Formula & Symmetry & System & Functional & Mean voltage for removing all the Li, by PBEsol+U+V [V] \\
\hline
LiMn2O4 & Imma & element: Li & PBEsol+U+V (each end's U and V by linear response) & 4.38 \\
spinel CrLiGeO₄ & Imma, #74 & element: Li & PBEsol+U+V (each end's U and V by linear response) & 5.63 \\